Within DFT-PBEsol, ordered Mg0.5Cd0.5S (space group P3m1) is found to have a second-order elastic constant C33 of 86.79 GPa, a second-order elastic constant C44 of 15.83 GPa, a Poisson's ratio (Voigt–Reuss–Hill average) of 0.368, a polycrystalline P-wave velocity of 4.845 km s⁻¹, a shear sound speed (polycrystalline) of 2.214 km s⁻¹ and a Debye temperature derived from elastic moduli of 258.7 K.

Within DFT-PBEsol, α-BeSO4 is found to have a second-order elastic constant C33 of 92.26 GPa, a second-order elastic constant C44 of 34.00 GPa, a Poisson's ratio (Voigt–Reuss–Hill average) of 0.111, a polycrystalline P-wave velocity of 5.572 km s⁻¹, a shear sound speed (polycrystalline) of 3.687 km s⁻¹ and a Debye temperature derived from elastic moduli of 526.7 K.